First-principles data

We ran r2SCAN on LiMoO$_3$ (#2) and found that its formation energy is -2.12 eV/atom. We ran r2SCAN+rVV10 on Rb$_3$AsTe$_4$ (#217) and found that its formation energy is -0.74 eV/atom. When EuPdAl$_4$ (#63) is calculated with r2SCAN, the formation energy is -0.57 eV/atom. We ran PBE on antiperovskite La$_3$InN and found that its formation energy is -0.87 eV/atom. When Sc$_4$Be$_3$Ge$_4$ (#12) is calculated with r2SCAN, the formation energy is -0.58 eV/atom. When Ca(ClO$_2$)$_2$ (#68) is calculated with r2SCAN, the formation energy is -0.93 eV/atom. Measurements on Ca(ClO2)2 (phase not stated) find a formation enthalpy of -162.1 kcal/mol (298 K). When NbSiBr$_7$Cl (#12) is calculated with r2SCAN+D4, the formation energy is -1.03 eV/atom. We ran PBE on Zn$_3$Mn$_5$O$_{12}$ (#1) and found that its formation energy is -1.59 eV/atom.